Computed values

crystal, space group, system, functional, result
(0001)-oriented Ir₂Sc₄Si surface, R3̄m, 14.6 Å film, r2SCAN, average distance from each atom to its closest neighbor 2.728 Å; film thickness (nucleus to nucleus) 12.96 Å; shortest interatomic distance d_min 2.693 Å
YCuP, I41md, "(110) surface, 5.5 Å film", r2SCAN, average distance from each atom to its closest neighbor 2.428 Å; film thickness (nucleus to nucleus) 4.233 Å; shortest interatomic distance d_min 2.241 Å
PdSeS, P3m1, "2D sheet, 2 layers", r²SCAN+D3(BJ), average distance from each atom to its closest neighbor 2.437 Å; vertical height h between the lowest and highest atoms 7.516 Å; mean layer spacing 4.939 Å
(110)-oriented TaRb₃Se₂Po₂ surface, Fmm2, 12.7 Å film, HSE06, average distance from each atom to its closest neighbor 2.866 Å; film thickness (nucleus to nucleus) 11.60 Å; shortest interatomic distance d_min 2.355 Å